DFT results

Calculations on the Co2 Si1 Ti1 (110) surface [Fm-3m] with BEEF-vdW, on RPBE's structures yield an adsorption energy of H by BEEF-vdW of -0.64 eV, an adsorption energy of S by BEEF-vdW of -2.82 eV and an adsorption energy of H less that of S by BEEF-vdW of 2.18 eV.